SnTiZr in P4/nmm | DFT (r2SCAN) | mean Bader charge (Zr) 1.23 e | mean Bader charge (Ti) 0.75 e | mean Bader charge (Sn) -1.97 e
MgCrPd14 in P4/mmm | DFT (r2SCAN) | quadrupole coupling size (Cr) 3.26 MHz | highest NQR line (Cr) 1.63 MHz
Al7Cu5Mg in Imm2 | DFT (r2SCAN) | interband ε2 (0.5 eV) 93 | interband ε2 (0.75 eV) 81 | interband ε2 (1 eV) 67 | interband ε2 (1.25 eV) 46 | interband ε2 (1.5 eV) 37 | interband ε2 (2 eV) 37
AlC2SiV4 in P-6m2 | DFT (r2SCAN) | electrons per atom (filled shells, C 2p) 3.3 | band centre from the Fermi level (filled shells, C 2p) -4.66 eV
F2O4PPa in Pmmn | r2SCAN+rVV10 shifted to the HSE06 gap | refractive index at 589 nm (along a) 1.63 | refractive index at 589 nm (along b) 1.63 | refractive index at 589 nm (along c) 1.62
Sc3SnN in Pm-3m | DFT (r2SCAN) | absorption of a small sphere in water (400 to 700 nm) 16 μm²/μm³ | absorption of a small sphere in water (700 to 1350 nm) 6.3 μm²/μm³
Zr2IrAl in P21/m | DFT (r2SCAN) | elastic constant (C44) 77.0 GPa | elastic constant (C55) 46.0 GPa | elastic constant (C66) 79.6 GPa | elastic constant (C15) 18.9 GPa | elastic constant (C25) 3.1 GPa | elastic constant (C35) -3.7 GPa
ClIK2 in R-3m | hybrid DFT (HSE06) | computed band gap 4.9 eV
Al5Si in Cmmm | DFT (r2SCAN) | permittivity at 633 nm (ε1) -51 | permittivity at 633 nm (ε2) 43
Au8Ga4La in I4/mmm | DFT (r2SCAN) | colour CIELAB (L*) 87 | colour CIELAB (a*) 1 | colour CIELAB (b*) 8 | colour CIELAB (C*) 8
CoCrNi2 in I-4m2 | DFT (r2SCAN) | net magnetic moment 0.1 μB per atom
C7H6N2 in P2_1 | r2SCAN+rVV10 | bulk over shear modulus 1.68 | longitudinal sound speed 4.01 km/s | transverse sound speed 2.31 km/s | mean sound speed 2.56 km/s | Debye temperature 365 K | minimum lattice thermal conductivity 1.1 W/(m K)
Ga3Pu5 in I4/mcm | DFT (r2SCAN) | electrons per atom (filled shells, Pu 6d) 2.2 | band centre from the Fermi level (filled shells, Pu 6d) -2.07 eV | electrons per atom (filled shells, Pu 5f) 5.4 | band centre from the Fermi level (filled shells, Pu 5f) -1.04 eV | electrons per atom (filled shells, Ga 4s) 0.9 | band centre from the Fermi level (filled shells, Ga 4s) -6.08 eV
BiCMg2Sc in P4/mmm | DFT (r2SCAN) | electrons per atom (filled shells, Sc 3d) 1.9 | band centre from the Fermi level (filled shells, Sc 3d) -2.59 eV | electrons per atom (filled shells, C 2p) 4.1 | band centre from the Fermi level (filled shells, C 2p) -2.31 eV | electrons per atom (filled shells, Bi 6s) 1.8 | band centre from the Fermi level (filled shells, Bi 6s) -11.41 eV
CuSnZr in P6_3/mmc | DFT (r2SCAN) | electrons per atom (filled shells, Zr 4d) 3.2 | band centre from the Fermi level (filled shells, Zr 4d) -2.22 eV | electrons per atom (filled shells, Cu 3d) 9.7 | band centre from the Fermi level (filled shells, Cu 3d) -3.52 eV | electrons per atom (filled shells, Sn 5s) 1.3 | band centre from the Fermi level (filled shells, Sn 5s) -8.46 eV
At6Fr2GdK in Fm-3m | r2SCAN+rVV10 | net magnetic moment 0.7 μB per atom
Cl2O16Rb4U5 in P2_1/c | DFT (r2SCAN) | energy above hull 0.0 meV/atom | cohesive energy 5.94 eV/atom | density 6.03 g/cm³ | formation energy with spin-orbit coupling -3.066 eV/atom
CaEuTe2 in R-3m | r2SCAN+rVV10 | computed whole band gap of the insulating spin 1.90 eV
FrY2CuS4 in Cmcm | r2SCAN shifted to the HSE06 gap | refractive index at long wavelengths 2.37 | electronic permittivity 5.62 | refractive index at 589 nm 2.53 | birefringence at long wavelengths 0.120 | birefringence at 589 nm 0.154 | onset of direct absorption at 1 per μm 3.33 eV
CN3O4Sc8 in R-3m | DFT (r2SCAN) | electrons per atom (filled shells, Sc 3d) 1.6 | band centre from the Fermi level (filled shells, Sc 3d) -4.16 eV | electrons per atom (filled shells, C 2p) 3.5 | band centre from the Fermi level (filled shells, C 2p) -2.91 eV | electrons per atom (filled shells, O 2p) 5.0 | band centre from the Fermi level (filled shells, O 2p) -6.59 eV
CsGeH in P21/m | r2SCAN+rVV10 shifted to the HSE06 gap | computed onset above band gap 0.48 eV | onset of direct absorption at 10 per μm 1.89 eV | efficiency of an ideal solar cell 0.5 μm thick by direct absorption 18.9 %
SbTa2V in Ama2 | DFT (r2SCAN) | states at Fermi level with spin-orbit coupling 0.33 per eV per atom
CuC6O4N8H4 in P-1 | r2SCAN+rVV10 | elastic constant (C11) 46.4 GPa | elastic constant (C12) 15.9 GPa | elastic constant (C13) 18.1 GPa | elastic constant (C22) 93.2 GPa | elastic constant (C23) 8.6 GPa | elastic constant (C33) 36.8 GPa
Al3GeW2 in P1 | DFT (r2SCAN) | elastic constant (C45) 1.7 GPa | elastic constant (C46) -5.4 GPa | elastic constant (C56) 1.3 GPa